DFT results

Calculations on Ca2ScWO6 in P21/c with r2SCAN+U and HSE06 yield a band center of the strongest IR absorption of 236 cm^-1, an integrated intensity of the strongest infrared absorption band of 1267 km/mol, a ΣI_IR of 12162 km/mol and a max. polar LO freq. of 763 cm^-1.
With DFT (r2SCAN), we obtain for intermetallic YTiPt6 in No. 123 a phonon energy at which the cumulative resistivity at 77 K reaches 50% of its total of 12 meV.
With DFT (r2SCAN), we obtain for Tl2Au4S3 (thallium gold sulfide) in No. 59 (at a temperature of 300 K) an a-axis phonon thermal conductivity κph of 0.78 W m-1 K-1, a LTC along the b-axis of 0.29 W m-1 K-1 and a lattice part of the thermal conductivity along c of 0.36 W m-1 K-1.
With r2SCAN+U+rVV10, we obtain for MoN2F4 in No. 2 a magnetic moment per atom of 0.00 μB per atom.